Computed values

Crystal & Symmetry & Functional & Result \\
\hline
Na2NbO6Sb & Fm-3m & PBE & ⟨ε∞⟩ 4.581; isotropically averaged refractive index n(λ → ∞) 2.140; optical anisotropy Δn (ne − no) 0.000 \\
NiAs-type nickel(II) selenide & - & LDA & electronic DOS in a window of about ±0.2 eV centered on the Fermi energy 0.603 states/eV per atom; mean Fermi velocity ⟨vF⟩ 4.337 10⁵ m/s \\